Calculated properties

We ran r²SCAN molecular dynamics on the recoil ejection of Br from the surface of monoclinic HfO$_2$($\bar{1}$11) with a hydroxylated surface of 2.3 μ1-OH and 2.3 bridging OH per nm², in which 3.1 OH per nm² were replaced by Br (kick along the outward normal to the Br atom, which has 2 Br-Hf bonds to the surface and lies 0.29 Å below the highest atom, 1.31 nm² cell at 0 K, one trajectory after a recoil of 6.028 eV) and found that its peak magnitude of the restoring force acting on the Br recoil is 2.10 eV/Å, its displacement of Br along the outward surface normal at the maximum restoring force is 0.76 Å, its ejection angle from the surface normal as the Br clears the surface is 15 °, its lateral kinetic energy of the Br atom as it clears the surface is 0.10 eV, its slab KE as Br clears the surface is 0.14 eV and its largest substrate-atom displacement u$_{max}$ at the instant the emitted Br gets clear is 0.20 Å.